First-principles data

r2SCAN-D4//ωB97X-D3(BJ) gives gaseous Co(O)H (name: hydridooxocobalt) (remark: not checked against measurements) a vertical ionization energy of 10.65 eV, an adiabatic ionization energy (the cation is rearranged) of 7.09 eV, a vertical electron affinity of 2.13 eV, an adiabatic electron affinity of 2.14 eV and an anion vertical detachment energy of 2.20 eV.

PBE0-D3(BJ)//ωB97X-D3(BJ) predicts that gaseous GeMe3(SMe) (name: (methanethiolato)trimethylgermane) (remark: not checked against measurements) has a vertical ionization energy of 8.28 eV and an adiabatic ionization energy of 8.03 eV.

r2SCAN-D4//ωB97X-D3(BJ) gives gaseous Al(iBu) (name: isobutylaluminium) (remark: this method's mean absolute error is over its lab check's limit) a vertical ionization energy of 7.12 eV.

B2GP-PLYP-D3(BJ)//ωB97X-D3(BJ) gives gaseous Mn(EtCp) (name: (ethylcyclopentadienyl)manganese) a vertical ionization energy of 6.78 eV.